DFT results

DFT-r2SCAN run on BaAgSF (P4/nmm) finished: rms displacement at 298 K (F, c) = 0.115 Å, rms displacement at 298 K (F, perpendicular to c) = 0.108 Å
DFT-r2SCAN run on calcium disulfate (P-1) finished: highest polar longitudinal frequency = 1357 cm-1
HSE06 + spin-orbit coupling run on wurtz-kesterite Ag₂CdSnS₄, hole-type charge carriers finished: Seebeck coefficient at 600 K (doping 1e+18 per cm³) = 681 μV/K, Seebeck coefficient at 600 K (doping 1e+19 per cm³) = 483 μV/K, Seebeck coefficient at 600 K (doping 1e+20 per cm³) = 289 μV/K, Seebeck coefficient at 600 K (doping 1e+21 per cm³) = 119 μV/K
HSE06 + spin-orbit coupling run on Ba2SrWO6 (R-3), electrons finished: Seebeck coefficient at 300 K (doping 1e+18 per cm³) = -585 μV/K, Seebeck coefficient at 300 K (doping 1e+19 per cm³) = -388 μV/K, Seebeck coefficient at 300 K (doping 1e+20 per cm³) = -199 μV/K, Seebeck coefficient at 300 K (doping 1e+21 per cm³) = -62 μV/K